Simulation summary

ωB97M-V//ωB97X-D3(BJ) run on gas-phase dissociation ZnMe(CF3) → Zn(CF3) + CH3 (remark: not checked against measurements) finished: BDE at 0 K = 3.19 eV
ωB97M-V//ωB97X-D3(BJ) run on vapor-phase elimination of atomic H from AlH(SiH3) to give Al(SiH3) (remark: not checked against measurements) finished: BDE at 0 K = 2.04 eV
r²SCAN-D4//ωB97X-D3(BJ) run on vapor-phase elimination of atomic H from GeH2(CO) to give GeH(CO) (remark: not checked against measurements) finished: BDE at 0 K = 2.60 eV
CCSD(T)//ωB97X-D3(BJ) run on gas-phase dissociation B(SiMe3)Cl2 → BCl2 + SiMe3 (remark: not checked against measurements) finished: BDE at 0 K = 3.87 eV
PBE0-D3(BJ)//ωB97X-D3(BJ) run on vapor-phase elimination of atomic I from FeI2 to give FeI (remark: not checked against measurements; a ground state's spin is unsure) finished: BDE at 0 K = 3.39 eV
ωB97M-V//ωB97X-D3(BJ) run on reaction Co(OAc)2(g) → Co(OAc)(g) + OAc(g) (remark: not checked against measurements) finished: BDE at 0 K = 4.88 eV
PBE0-D3(BJ)//ωB97X-D3(BJ) run on the gas-phase dissociation YH(NHMe)2 → YH(NHMe) + NHMe (remark: not checked against measurements) finished: BDE at 0 K = 3.77 eV
PBE0-D3(BJ)//ωB97X-D3(BJ) run on vapor-phase elimination of atomic H from GaH2(OH2) to give GaH(OH2) (remark: not checked against measurements) finished: BDE at 0 K = 1.78 eV
PBE0-D3(BJ)//ωB97X-D3(BJ) run on vapor-phase elimination of atomic O from ReO3F to give ReO2F (remark: not checked against measurements) finished: BDE at 0 K = 5.92 eV
CCSD(T)//ωB97X-D3(BJ) run on reaction SiCl(OH)3(g) → SiCl(OH)2(g) + OH(g) (remark: not checked against measurements) finished: BDE at 0 K = 5.82 eV
ωB97M-V//ωB97X-D3(BJ) run on gas-phase dissociation SiMeF2 → SiF2 + CH3 (remark: not checked against measurements) finished: BDE at 0 K = 1.64 eV
B2GP-PLYP-D3(BJ)//ωB97X-D3(BJ) run on reaction (SiCl3)2O(g) → SiCl3O(g) + SiCl3(g), parent molecule: hexachlorodisiloxane (remark: not checked against measurements) finished: BDE at 0 K = 5.97 eV
r²SCAN-D4//ωB97X-D3(BJ) run on the gas-phase dissociation WCpH2 → WH2 + Cp (remark: not checked against measurements; a ground state's spin is unsure) finished: BDE at 0 K = 4.02 eV
PBE0-D3(BJ)//ωB97X-D3(BJ) run on gas-phase dissociation BMe3(AsH3) → BMe3 + AsH3 (remark: not checked against measurements) finished: BDE at 0 K = 0.06 eV
CCSD(T)//ωB97X-D3(BJ) run on the gas-phase dissociation CF3OH → CF3O + H, parent molecule: trifluoromethanol (remark: not checked against measurements) finished: BDE at 0 K = 5.07 eV
r²SCAN-D4//ωB97X-D3(BJ) run on vapor-phase elimination of atomic F from PtOF2 to give PtOF (remark: not checked against measurements; a ground state's spin is unsure) finished: BDE at 0 K = 3.06 eV
PBE0-D3(BJ)//ωB97X-D3(BJ) run on gas-phase dissociation H2 → H + H, parent molecule: hydrogen (remark: not checked against measurements) finished: BDE at 0 K = 4.24 eV
B2GP-PLYP-D3(BJ)//ωB97X-D3(BJ) run on gas-phase dissociation pyrazine → C4H3N2 (SMILES [c]1cnccn1) + H (remark: not checked against measurements) finished: BDE at 0 K = 4.55 eV
PBE0-D3(BJ)//ωB97X-D3(BJ) run on reaction Ru(C2H4)(CO)(g) → Ru(C2H4)(g) + CO(g) (remark: not checked against measurements; a ground state's spin is unsure) finished: BDE at 0 K = 2.05 eV
PBE0-D3(BJ)//ωB97X-D3(BJ) run on gas-phase dissociation BF3(py) → BF2(py) + F, py: pyridine (remark: not checked against measurements) finished: BDE at 0 K = 5.55 eV
CCSD(T)//ωB97X-D3(BJ) run on the gas-phase dissociation Al(SiCl3)Cl2 → Al(SiCl3)Cl + Cl (remark: not checked against measurements) finished: BDE at 0 K = 4.96 eV
r²SCAN-D4//ωB97X-D3(BJ) run on gas-phase dissociation GaMe(NHMe) → Ga(NHMe) + CH3 (remark: not checked against measurements) finished: BDE at 0 K = 1.14 eV
CCSD(T)//ωB97X-D3(BJ) run on vapor-phase elimination of atomic F from C2F5CN to give CF2CF2CN, parent molecule: pentafluoropropionitrile (remark: not checked against measurements) finished: BDE at 0 K = 5.34 eV
ωB97M-V//ωB97X-D3(BJ) run on vapor-phase elimination of atomic S from MoSF4 to give MoF4 (remark: not checked against measurements; unsure, as CCSD(T) disagrees) finished: BDE at 0 K = 3.43 eV